* C28H24CoN6O8 in P-1: r2SCAN+rVV10 electric field gradient Vzz at Co -12.5 ×10²¹ V/m², ηQ(Co) 0.96, size of the Co NMR quadrupolar coupling CQ 127 MHz, frequency of the uppermost Co NQR line 24.4 MHz
* TlBe2CrF8 in R-3: r2SCAN with spin–orbit coupling magnetocrystalline anisotropy energy per unit volume -0.028 MJ/m³, magnetocrystalline energy -0.028 meV per magnetic atom, spin contribution to the magnetization 0.22 T